Calculated properties

| Compound | Case | Functional | Mean distance to the closest neighbouring atom [Å] | Vertical height h between the lowest and highest atoms [Å] | Nearest-neighbor distance between a substituted site and the rest of the film [Å] |
|---|---|---|---|---|---|
| NbFe4B2 | (100) film, about 8 Å thick (on the ordered crystal's own axes), with Os for the outermost Fe | DFT-PBEsol | 2.065 | 7.095 | 2.086 |